Al0.3125Ga0.6875N/Al0.125Ga0.875N heterojunction grown on GaN(0001) / HSE06 + spin-orbit coupling (remark: this method failed a lab check: barrier for holes) / VBO (Al0.3125Ga0.6875N − Al0.125Ga0.875N): -0.112 eV
Al0.375Ga0.625P0.6875Sb0.3125/Ge heterojunction grown on Ge(110) / HSE06 + spin-orbit coupling / VBO (Al0.375Ga0.625P0.6875Sb0.3125 − Ge): -0.600 eV / calculated band gap E_g of Al0.375Ga0.625P0.6875Sb0.3125: 1.518 eV / calculated band gap E_g of Ge: 0.716 eV
Ba0.5Ca0.5Sn0.75Ti0.25O3/Ba0.5Sr0.5Hf0.5Ge0.5O3 heterojunction grown on Ba0.5Ca0.5Sn0.75Ti0.25O3(001) / a dielectric-dependent hybrid + spin-orbit coupling / VBO (Ba0.5Ca0.5Sn0.75Ti0.25O3 − Ba0.5Sr0.5Hf0.5Ge0.5O3): -0.125 eV / calculated band gap E_g of Ba0.5Ca0.5Sn0.75Ti0.25O3: 4.977 eV / calculated band gap E_g of Ba0.5Sr0.5Hf0.5Ge0.5O3: 6.703 eV
LaLuO3/BaSnO3 heterojunction grown on BaSnO3(001) / a dielectric-dependent hybrid + spin-orbit coupling / VBO (LaLuO3 − BaSnO3): 0.879 eV / calculated band gap E_g of LaLuO3: 6.608 eV / calculated band gap E_g of BaSnO3: 3.031 eV
BiInO3/KNb0.75Sb0.25O3 heterojunction grown on BiInO3(001) / a dielectric-dependent hybrid + spin-orbit coupling / VBO (BiInO3 − KNb0.75Sb0.25O3): 0.317 eV / calculated band gap E_g of BiInO3: 3.432 eV / calculated band gap E_g of KNb0.75Sb0.25O3: 2.969 eV
Al0.5625Ga0.4375N/Al0.0625Ga0.9375N on AlN(0001) / HSE06 + spin-orbit coupling (remark: this method failed a lab check: barrier for holes) / VBO (Al0.5625Ga0.4375N − Al0.0625Ga0.9375N): -0.465 eV
KTaO3/K0.5Ag0.5Ta0.75Nb0.25O3 heterojunction grown on La0.5Y0.5ScO3(001) / a dielectric-dependent hybrid + spin-orbit coupling / VBO (KTaO3 − K0.5Ag0.5Ta0.75Nb0.25O3): -0.314 eV / calculated band gap E_g of KTaO3: 3.753 eV / calculated band gap E_g of K0.5Ag0.5Ta0.75Nb0.25O3: 3.209 eV
AlN/Al0.125Ga0.875N heterojunction grown on Al0.0625Ga0.9375N(0001) / HSE06 + spin-orbit coupling (remark: this method failed a lab check: barrier for holes) / VBO (AlN − Al0.125Ga0.875N): -0.419 eV
Ba0.5Sr0.5TiO3/YInO3 heterojunction grown on Ba0.5Sr0.5TiO3(001) / a dielectric-dependent hybrid + spin-orbit coupling / VBO (Ba0.5Sr0.5TiO3 − YInO3): 0.215 eV / calculated band gap E_g of Ba0.5Sr0.5TiO3: 3.286 eV / calculated band gap E_g of YInO3: 4.871 eV
β-Al0.75In0.25GaO3/β-Al1.5Ga0.5O3 heterojunction grown on β-Al0.5Ga1.5O3(−201) / a dielectric-dependent hybrid + spin-orbit coupling (remark: this method failed a lab check: barrier for holes) / VBO (β-Al0.75In0.25GaO3 − β-Al1.5Ga0.5O3): 0.463 eV
SrHfO3/LaInO3 heterojunction grown on SrHfO3(001) / a dielectric-dependent hybrid + spin-orbit coupling / VBO (SrHfO3 − LaInO3): -0.635 eV / calculated band gap E_g of SrHfO3: 6.437 eV / calculated band gap E_g of LaInO3: 4.844 eV
LaLuO3/La0.5Bi0.5ScO3 heterojunction grown on BaSnO3(001) / a dielectric-dependent hybrid + spin-orbit coupling / VBO (LaLuO3 − La0.5Bi0.5ScO3): -0.258 eV / calculated band gap E_g of LaLuO3: 6.608 eV / calculated band gap E_g of La0.5Bi0.5ScO3: 3.858 eV
PbZr0.5Ti0.5O3/LaScO3 heterojunction grown on GdScO3(001) / a dielectric-dependent hybrid + spin-orbit coupling / VBO (PbZr0.5Ti0.5O3 − LaScO3): 0.909 eV / calculated band gap E_g of PbZr0.5Ti0.5O3: 3.102 eV / calculated band gap E_g of LaScO3: 6.209 eV
InP0.375Sb0.625/In0.5625Ga0.4375Sb heterojunction grown on InAs0.375Sb0.625(001) / HSE06 + spin-orbit coupling / VBO (InP0.375Sb0.625 − In0.5625Ga0.4375Sb): -0.178 eV / calculated band gap E_g of In0.5625Ga0.4375Sb: 0.145 eV
BaZr0.5Sn0.5O3/Sr0.5Pb0.5SnO3 heterojunction grown on BaSnO3(001) / a dielectric-dependent hybrid + spin-orbit coupling / VBO (BaZr0.5Sn0.5O3 − Sr0.5Pb0.5SnO3): -0.775 eV / calculated band gap E_g of BaZr0.5Sn0.5O3: 6.586 eV / calculated band gap E_g of Sr0.5Pb0.5SnO3: 3.108 eV
Hg0.375Zn0.625S/In0.375Ga0.625P heterojunction grown on Ge(110) / HSE06 + spin-orbit coupling / VBO (Hg0.375Zn0.625S − In0.375Ga0.625P): -0.616 eV / calculated band gap E_g of Hg0.375Zn0.625S: 1.799 eV / calculated band gap E_g of In0.375Ga0.625P: 1.941 eV